DFT results

## reaction Cu(P(CH3)3)(acac)* → Cu(P(CH3)3)* + acac* on Al-terminated θ-CuAl2(001) precovered with 1.6 acac per nm², 1.83 nm² cell, acac: acetylacetonate
harmonic transition-state theory on RPBE//rev-vdW-DF2 results
remark: the surface itself rearranges; an adsorbed state may be short-lived; it may split as it lands; the layer rearranges into a higher form than its reference, and a lower one may exist; only an estimate, as no saddle converged; may be too fast, as any rise to the separated fragments isn't counted
base-10 logarithm of the forward reaction rate constant in s⁻¹ at 200 °C: 8.7
base-10 logarithm of the forward reaction rate constant in s⁻¹ at 300 °C: 9.4
base-10 logarithm of the forward reaction rate constant in s⁻¹ at 400 °C: 9.8

## transfer of one oxygen atom from HCHO* to the surface, leaving CH₂*, on Mo(110) initially covered with 2.3 Cp rings/nm², 1.75 nm² cell
harmonic transition-state theory on optB88-vdW//rev-vdW-DF2 results
remark: the same calculation in rev-vdW-DF2 missed its lab check on clean surfaces' barriers
base-10 logarithm of the forward reaction rate constant in s⁻¹ at 200 °C: 9.0
base-10 logarithm of the forward reaction rate constant in s⁻¹ at 300 °C: 9.8
base-10 logarithm of the forward reaction rate constant in s⁻¹ at 400 °C: 10.3
log10 of the reverse rate constant in s⁻¹ at 300 °C, per site at unit coverages: -5.9

## adsorbed CH₃NH → adsorbed CH₃N + adsorbed H on η2-CuAl(001) with Al/Cu termination, lattice axes labelled so that b < c < a
harmonic transition-state theory on rev-vdW-DF2 results
remark: this method missed its lab check on barriers
base-10 logarithm of the forward reaction rate constant in s⁻¹ at 200 °C: 0.1
base-10 logarithm of the forward reaction rate constant in s⁻¹ at 300 °C: 2.5
base-10 logarithm of the forward reaction rate constant in s⁻¹ at 400 °C: 4.2
log10 of the reverse rate constant in s⁻¹ at 300 °C, per site at unit coverages: 6.5

## CH₃OH* dissociating to CH₂OH* + H* on Ru(10-15) at 2.4 Me-amd/nm², 1.69 nm² cell, Me-amd: N,N'-dimethylacetamidinate
harmonic transition-state theory on rev-vdW-DF2 results
remark: this method missed its lab check on clean surfaces' barriers
base-10 logarithm of the forward reaction rate constant in s⁻¹ at 200 °C: 7.5
base-10 logarithm of the forward reaction rate constant in s⁻¹ at 300 °C: 8.3
base-10 logarithm of the forward reaction rate constant in s⁻¹ at 400 °C: 8.9
log10 of the reverse rate constant in s⁻¹ at 300 °C, per site at unit coverages: 5.9

## the reaction TaH3(NH3)Cp2* → TaH3Cp2* + NH3* on N-terminated ε-TaN(10-11)
harmonic transition-state theory on optB88-vdW//rev-vdW-DF2 results
remark: the same calculation in rev-vdW-DF2 missed its lab check on barriers; an adsorbate's ring lies on the surface, and has nearly left its metal
base-10 logarithm of the forward reaction rate constant in s⁻¹ at 200 °C: 6.8
base-10 logarithm of the forward reaction rate constant in s⁻¹ at 300 °C: 7.9
base-10 logarithm of the forward reaction rate constant in s⁻¹ at 400 °C: 8.7
log10 of the reverse rate constant in s⁻¹ at 300 °C, per site at unit coverages: -7.3

## the reaction Hf(NH3)Br3* → Hf(NH3)Br2* + Br* on Hf/N-terminated HfN(100)
harmonic transition-state theory on optB88-vdW//rev-vdW-DF2 results
remark: the same calculation in rev-vdW-DF2 missed its lab check on barriers
base-10 logarithm of the forward reaction rate constant in s⁻¹ at 200 °C: 9.5
base-10 logarithm of the forward reaction rate constant in s⁻¹ at 300 °C: 10.1
base-10 logarithm of the forward reaction rate constant in s⁻¹ at 400 °C: 10.4
log10 of the reverse rate constant in s⁻¹ at 300 °C, per site at unit coverages: 9.5

## surface reaction Ir(cyclo[C(CH₂)CHCHCHCH])(cod)(ads) → Ir(cod)(ads) + cyclo[C(CH₂)CHCHCHCH](ads) on Ir(100), cod: 1,5-cyclooctadiene
harmonic transition-state theory on optB88-vdW//rev-vdW-DF2 results
remark: the same calculation in rev-vdW-DF2 missed its lab check on barriers; an adsorbate's ring lies on the surface, and has nearly left its metal
base-10 logarithm of the forward reaction rate constant in s⁻¹ at 200 °C: 9.0
base-10 logarithm of the forward reaction rate constant in s⁻¹ at 300 °C: 9.9
base-10 logarithm of the forward reaction rate constant in s⁻¹ at 400 °C: 10.5

## RuO₄* → RuO₃* + O* on Ru/Si-terminated CsCl-type RuSi(110) with 4.1 I/nm² preadsorbed, 0.97 nm² cell
harmonic transition-state theory on r2SCAN+rVV10//rev-vdW-DF2 results
remark: the same calculation in rev-vdW-DF2 missed its lab check on clean surfaces' barriers; the surface itself rearranges; the layer rearranges into a higher form than its reference, and a lower one may exist; an earlier saddle may be higher; may be too fast, as any rise to the separated fragments isn't counted
base-10 logarithm of the forward reaction rate constant in s⁻¹ at 200 °C: 10.1
base-10 logarithm of the forward reaction rate constant in s⁻¹ at 300 °C: 10.6
base-10 logarithm of the forward reaction rate constant in s⁻¹ at 400 °C: 10.9
base-10 logarithm of the reaction probability per incident gas molecule at 300 °C, if not blocked by the layer: 0.0